With r2SCAN+rVV10, we obtain for CsDyMgTe3 in Cmcm a hole mass along the a-axis of 0.24 m0, a c-axis hole effective mass of 1.4 m0 and a m*h,b of 2.7 m0.
Calculations on Li7RbSi2O8 in C2/m, #12 with r2SCAN yield a mh* (2° from c) of 6.2 m0, a m*h,b of 10 m0 and an effective mass of holes at 2° to the bc-plane normal of 12 m0.
Calculations on VRb2As2 in Ibam, #72 with r2SCAN+rVV10 yield a c-axis hole effective mass of 0.10 m0.
Calculations on MnAg3O4 in C2/c, #15 with r2SCAN+U yield a mh* (10° from c) of 0.98 m0, a m*h,b of 1.2 m0 and an effective mass of holes at 10° to the bc-plane normal of 5.6 m0.
Calculations on Ge2ON2 in Cc, #9 with r2SCAN yield a hole effective mass at 9° from [10−1] of 2.3 m0, a m*h,b of 2.9 m0 and a hole effective mass at 9° from [101] of 4.6 m0.
Calculations on Ba2MoN3 in P-1 with r2SCAN yield a hole effective mass mh* at 19° from the (001) normal of 3.0 m0, an effective mass of holes at 6° to the a-axis of 6.1 m0 and a hole effective mass at 26° from [1−1−1] of 7.6 m0.
Calculations on KHC4O4Cl2 in P1, #1 with r2SCAN yield an effective mass of holes at 2° to the b-axis of 2.0 m0 and an effective mass of holes at 2° to the a-axis of 6.6 m0.
With r2SCAN, we obtain for Mg2Al3MoS8 in R-3m an effective mass of holes in the a–b plane of 9.4 m0 and a c-axis hole effective mass of 9.9 m0.